Computed values

Ga2GdMnRu (I-4m2)
functional: PET-OMat-S (machine-learned potential)
remark: without LO-TO splitting
ω_max(Γ): 248 cm-1